Simulation summary

Within r²SCAN+rVV10 shifted to the HSE06 gap, CdAgYCl₆ (space group P3̄1c, no. 163) is found to have a refractive index for 589 nm light polarised normal to the c axis of 1.89 and a refractive index along the c axis at 589 nm of 1.87.
Within r²SCAN+U+rVV10, MnH2Cl4 (space group C2/m) is found to have a number of 3d electrons per manganese atom in filled states of 5.2, a DOS-weighted average of E − E_VBM over occupied Mn 3d states of -3.03 eV, a number of 1s electrons per hydrogen atom in filled states of 0.4, a DOS-weighted average of E − E_VBM over occupied H 1s states of -6.28 eV, a number of 3p electrons per chlorine atom in filled states of 5.5 and a DOS-weighted average of E − E_VBM over occupied Cl 3p states of -2.81 eV.
La2IrAgZn (space group P21/m) was studied in r²SCAN (remark: metallic, and in good metals electrons carry most of the heat), where its K/G equals 3.54, its speed of longitudinal sound waves equals 2.93 km s⁻¹, its sound velocity v_T (shear mode) equals 1.33 km s⁻¹, its average sound velocity equals 1.50 km s⁻¹, its Debye temperature equals 153 K and its amorphous limit of the lattice thermal conductivity equals 0.37 W/mK.
Within r²SCAN, Ta₃ScC₄ (space group Cmmm, no. 65) is found to have an unscreened intraband plasma energy of 5.86 eV, a lowest unscreened intraband plasma energy over electric-field directions of 5.57 eV, a first (lowest) plasmon energy of 22.73 eV, a fraction of incident sunlight absorbed by an opaque specimen of 44 %, a visible light transmission (VLT) through a 10 nm film of 51 % and a hyperbolic spectral bandwidth Δ(ħω) of 0.00 eV.